Ga4AlAs2N3 (space group P1) was studied in PET-OMat-S+D3(BJ) (machine-learned potential), where its longitudinal acoustic velocity (polycrystalline average) equals 6.143 km s⁻¹, its transverse acoustic velocity v_T in polycrystalline form equals 3.559 km s⁻¹ and its Debye temperature derived from elastic moduli equals 477.0 K.